Simulation summary

- Zr3Ru4Al12 (Cmcm): r²SCAN shear modulus 93 GPa, Young's modulus (Y) 232 GPa
- YIn$_2$SbO$_7$ (Cmcm, no. 63): r²SCAN bulk modulus K 181 GPa
- ordered Mg$_{0.5}$Zn$_{1.5}$NbIr(105) surface (I-42d, no. 122): r²SCAN (remark: may be polar) surface energy γ 2.1 J m-2
- TlBa$_6$Lu$_2$Ta$_3$O$_{18}$ (I4/m, no. 87): HSEsol average volume per atom 14 A^3/atom